Calculated properties

Q: What does HSE06 give for a neutral B-on-As antisite in B3NPAs (Cm) (24-atom cell, from the pure elements) (remark: doubtful: it includes the strain energy of another functional's geometry)?
A: The E_f is 0.9 eV.

Q: What does PBEsol give for V_O^{×} (site 2 of 3) in BaO6Br2 (C2/c, no. 15) (36-site supercell, all Δμ = 0 relative to the elemental phases)?
A: The E_f is 0.9 eV.

Task: estimate the r2SCAN result for a neutral Zn interstitial in Ca6ZnAl (C2/m) (32-atom cell, from the pure elements).
Answer: E_f 0.1 eV

Task: estimate the r2SCAN result for V_Pt^{×} (site 1 of 5) in SnPt12Mn3 (P4/mmm, no. 123) (32-site supercell, all Δμ = 0 relative to the elemental phases) (remark: doubtful: it includes the strain energy of another functional's geometry).
Answer: E_f 1.6 eV

Q: What does HSE06 give for a neutral La-on-Ba antisite (8-fold site) in Ba3LaAu4 (P4/mmm) (32-atom cell, from the pure elements) (remark: doubtful: it includes the strain energy of another functional's geometry)?
A: The E_f is -0.2 eV.

Q: What does r2SCAN give for Al_Ga^{×} in a sheet of AlGaSe3 (30-site supercell, all Δμ = 0 relative to the elemental phases)?
A: The E_f is -0.8 eV.

Q: What does optPBE-vdW give for a neutral Bi interstitial in LaSnBi2 (P4/mmm) (32-atom cell, from the pure elements) (remark: doubtful: it includes the strain energy of another functional's geometry)?
A: The E_f is 2.2 eV.

Q: What does r2SCAN give for Y_In^{×} in InAgScY (F-43m, no. 216) (32-site supercell, all Δμ = 0 relative to the elemental phases)?
A: The E_f is 3.1 eV.